Simulation summary

compound	symmetry	system	functional	remark	result	measured
O1 Sn1	P4/nmm	litharge structure	r²SCAN+rVV10	on a k-mesh that may miss the band edges	computed band gap energy Eg 0.00 eV	band gap 0.7 eV (indirect, optical absorption)
InAs	F-43m	cleavage on the (100) plane, cut between atomic planes 1.53 Å apart, with In outermost on one side and As on the other	r2SCAN meta-GGA	on a k-mesh that may miss the band edges	computed band gap at a rigid opening of 0.15 Å 0.00 eV; computed band gap at a rigid opening of 0.3 Å 0.07 eV; computed band gap at a rigid opening of 0.45 Å 0.00 eV; computed band gap at a rigid opening of 0.6 Å 0.00 eV; computed band gap at a rigid opening of 0.8 Å 0.00 eV; computed band gap at a rigid opening of 1.05 Å 0.00 eV	-
Ga1 N1	F-43m	under (111)[1-10] shear, all other stress components relaxed	HSE06 on r²SCAN geometries	on a coarse k-mesh that may miss the band edges	Eg at the highest stress reached with r2SCAN 2.21 eV	-
Al1 Sb1	F-43m	under uniaxial tension along [111], all other stress components relaxed	r2SCAN meta-GGA	on a coarse k-mesh that may miss the band edges	Eg at the highest stress reached with r2SCAN 0.09 eV	-
Al1 P1	F-43m	under (111)[-1-12] shear, all other stress components relaxed	r2SCAN meta-GGA	on a k-mesh that may miss the band edges	computed band gap at 0% shear strain 1.92 eV; computed band gap at 1.4% shear strain 1.86 eV; computed band gap at 3.5% shear strain 1.76 eV; computed band gap at 7% shear strain 1.59 eV; computed band gap at 10.5% shear strain 1.39 eV; computed band gap at 14% shear strain 1.17 eV	-
C	Fd-3m	cleavage through a sheet of interstitial H in the (111) plane, 36.48 H per nm² or 2 per primitive cell of the plane, neutral cell, cut between atomic planes 1.54 Å apart	r2SCAN meta-GGA	the guests by themselves already part the crystal; on a k-mesh that may miss the band edges	computed electronic band gap (cleaved without relaxation, surfaces far apart) 3.20 eV	-
Al1 N1	P63mc	ordered alloy with oxygen at a site fraction x = 1/8 on the nitrogen sublattice, wurtzite-type Al8N7O, charge-neutral Cm cell, (10-10)[-12-10] shear with the remaining stresses relaxed to zero	HSE06 on r²SCAN geometries	the cell distorts with no load, and only one orientation of that was followed; on a coarse k-mesh that may miss the band edges	E_LUMO − E_HOMO at the r²SCAN σ_max (0 in case of carrier doping by the impurity) 0.63 eV	-
TiO2	P42/mnm	cleavage on the (101) plane, rutile-type structure, cut between atomic planes 0.97 Å apart, with O outermost on both sides	r2SCAN meta-GGA	on a k-mesh that may miss the band edges	computed band gap at a rigid opening of 0.15 Å 2.11 eV; computed band gap at a rigid opening of 0.3 Å 1.96 eV; computed band gap at a rigid opening of 0.41 Å 1.88 eV; computed band gap at a rigid opening of 0.45 Å 1.85 eV; computed band gap at a rigid opening of 0.6 Å 1.78 eV; computed band gap at a rigid opening of 0.8 Å 1.73 eV	-
Ge	Fd-3m	ordered alloy with Zn on 1 of 16 Ge sites, neutral Ge15Zn cell of symmetry F-43m, in tension along [111], other stresses relaxed	r2SCAN meta-GGA	on a coarse k-mesh that may miss the band edges	E_LUMO − E_HOMO at the r²SCAN σ_max (0 in case of carrier doping by the impurity) 0.00 eV	-
Al1 As1	F-43m	under (001)[100] shear, all other stress components relaxed	r2SCAN meta-GGA	on a coarse k-mesh that may miss the band edges	Eg at the highest stress reached with r2SCAN 0.00 eV	-
Al2 O3	R-3c	cleavage fracture on a (01-12) plane decorated with Ca_Al substitutional defects, corundum-type structure, 2.05 Ca per nm² or 1 per 2 primitive cells of the plane, neutral cell, cut between atomic planes 1.35 Å apart, with O outermost on both sides	r2SCAN meta-GGA	on a k-mesh that may miss the band edges	computed band gap at a rigid opening of 0.25 Å 0.33 eV; computed band gap at a rigid opening of 0.4 Å 0.30 eV; computed band gap at a rigid opening of 0.45 Å 0.29 eV; computed band gap at a rigid opening of 0.65 Å 0.23 eV; computed band gap at a rigid opening of 0.9 Å 0.18 eV; computed band gap at a rigid opening of 1.4 Å 0.13 eV	-
Te1 Zn1	F-43m	under uniaxial tension along [100], all other stress components relaxed	HSE06 on r²SCAN geometries	past the first instability in r2SCAN; on a coarse k-mesh that may miss the band edges	Eg at the highest stress reached with r2SCAN 0.00 eV	-